Calculated properties

The reaction Si-N + NH3 → Si-NH2 + H-N of one molecule with one Si-N bond in Si3N4 in non-crystalline form (bond selected as typical, Si–N distance 1.74 Å, first shell of 4 N for the attacked Si and 3 Si for the leaving N, Si–N–Si angles involving the bond 118°, 124°) was studied in transition-state theory on r²SCAN+rVV10 (remark: not checked against measurements; a learned potential made the glass; other bonds change too; the highest of 2 saddles; includes the molecule's move from another atom, where it may react more easily; the attacked bond doesn't fully break; a higher saddle may lie on the way; no tunnelling or back reaction), where its pre-exponential factor including the ZPE term at 25 °C (log10 of the value in s⁻¹) equals 14.3, its log10 of the rate constant in s⁻¹ from the pre-reaction complex at 400 °C equals 2.9, its pre-exponential factor including the ZPE term at 400 °C (log10 of the value in s⁻¹) equals 13.6, its log10 of the rate constant in s⁻¹ from the pre-reaction complex at 900 °C equals 7.3 and its pre-exponential factor including the ZPE term at 900 °C (log10 of the value in s⁻¹) equals 13.5.